First-principles data

| Compound | Space group | Case | Method | Remark | Result |
|---|---|---|---|---|---|
| NdMnIrSi₂ | I4̄m2 | - | r2SCAN | - | B_0 140 GPa |
| Hf₂B₃ | Cmcm | beryllium at an interstitial site | r2SCAN | - | difference in total cell magnetic moment (with minus without one interstitial Be atom) 0.00 μ_B |
| KBiO₂ | C2/c | - | HSEsol | - | ΔE_f -1.37 eV atom⁻¹ |
| Ba₂BiScO₆ | Fm3̄m | (110) facet, on: anion | r2SCAN | - | H adsorption energy at an anion site -2.41 eV |
| WAl | Fd3̄m | (221) facet | r2SCAN | - | E_vac − E_F 4.65 eV |
| InGaSnO₅ | Pnma | - | HSE06 | - | ΔE_f -1.66 eV atom⁻¹ |
| Y₂Zn₃ | Cmcm | (131) facet | r2SCAN | - | surface energy 1.12 J m⁻² |
| TiSn₁₅H₆₄ | P1 | - | HSE06 | - | computed E_g^dir 3.02 eV; computed fundamental gap including spin–orbit effects 3.00 eV |
| Sc₅HfN₄ | C2/m | (100) facet | PBEsol | - | surface energy 1.24 J m⁻² |
| K₂TlGdI₆ | P2₁/c | - | PBEsol, at the ground state's structure | - | predicted Ce³⁺ 5d level position below the host CBM 0.80 eV |
| RaErAuTe₃ | Cmcm | - | HSE06 | 4f levels left out | computed E_g 1.22 eV |
| InAsTe₃ | P2₁/m | - | HSE06 | - | computed E_g^dir 0.48 eV; computed fundamental gap including spin–orbit effects 0.14 eV |
| ScZr₂NbC₄ | Cmmm | - | r2SCAN | - | net magnetization 0.00 μ_B/atom |
| K₂As | R3̄m | - | r²SCAN+rVV10 | - | net magnetization 0.00 μ_B/atom |
| ThHf₃N₅ | Cmcm | (130) facet | r2SCAN | - | surface energy 1.54 J m⁻² |
| CsPI₃ | P2₁/c | (001) facet | r²SCAN+rVV10 | - | surface energy 0.14 J m⁻² |
| Bi₂NiO₆ | P4₂/mnm | - | HSEsol | - | computed E_g 0.77 eV |
| AlSe | P63/mmc | - | r²SCAN+rVV10 | - | density 3.51 g/cm^3; energy above the convex hull of competing phases 11 meV per atom; cohesive energy of the solid 4.04 eV atom⁻¹ |
| Cr₂MoO₆ | P4₂/mnm | - | r2SCAN | - | density 5.33 g/cm^3; energy above the convex hull of competing phases 15 meV per atom; cohesive energy of the solid 5.57 eV atom⁻¹ |
| Pb2SnO4 | P42/mbc | - | r²SCAN+rVV10 | - | density 8.20 g/cm^3; energy above the convex hull of competing phases -19 meV per atom; cohesive energy of the solid 4.55 eV atom⁻¹ |
| RuMo7S16 | Amm2 | - | r²SCAN+rVV10 | - | computed E_g 0.44 eV |
| K2SnSe3 | P-1 | - | derived from HSE06, and from the study of self-trapping (r²SCAN, with the carrier's self-interaction removed), with any spin-orbit correction | - | computed band gap (including any spin-orbit correction) minus the self-trapped hole level depth 0.95 eV |
| CuPaF₆ | R3̄ | - | r²SCAN+rVV10 | - | density 5.82 g/cm^3; energy above the convex hull of competing phases 95 meV per atom; cohesive energy of the solid 5.32 eV atom⁻¹ |
| Cu8Hg4TcSi3Te8Se8 | C2 | - | r²SCAN+rVV10 | - | net magnetization 0.00 μ_B/atom |
| Mn₄Co₈Ga₃As | R3̄m | - | r2SCAN | - | B_0 198 GPa |
| LiNb₃O₈ (lithium triniobate) | P2₁/c | niobium-site titanium | the study of a defect (r²SCAN, along one configuration coordinate) | - | FWHM of the defect emission band at 300 K 0.78 eV; HR factor of the defect 23.1 |
| HP3-silicon disulfide | - | - | the study of doping limits (r²SCAN+rVV10, against HSE06's band edges) | - | Fermi-level limit for hole doping, measured upward from the top of the valence band -0.24 eV |
| MgV2O6 | C2/m | Si on V's site | r²SCAN, against HSE06's band edges | - | donor CTL below the CB minimum 3.05 eV; deepest defect level measured from the nearest band edge 1.83 eV; acceptor transition level relative to the valence band maximum 1.83 eV; classical capture barrier 0.33 eV; acceptor-related emission peak energy 1.24 eV |
| ZrRuSi | P6̄2m | - | r²SCAN, harmonic | - | minimum optical phonon frequency at q = 0 (r2SCAN, imaginary given as negative) 104 cm^-1; highest Γ-point phonon frequency without LO-TO splitting (r2SCAN) 385 cm^-1; lowest cell-doubling phonon frequency (r2SCAN, negative if imaginary) -78 cm^-1; r2SCAN most negative phonon frequency (0 if no imaginary modes) -78 cm^-1; highest frequency in the r²SCAN phonon dispersion 404 cm^-1 |
| Li₇W₅O₁₆ | P1 | - | r²SCAN+U | - | density 6.79 g/cm^3; energy above the convex hull of competing phases 99 meV per atom |
| Bi₂O₂(SO₄) | C2/c | - | r2SCAN | - | density 7.68 g/cm^3; energy above the convex hull of competing phases -44 meV per atom; cohesive energy of the solid 4.21 eV atom⁻¹ |
| Zr₂CoNi | Fm3̄m | - | r2SCAN | - | B_0 137 GPa |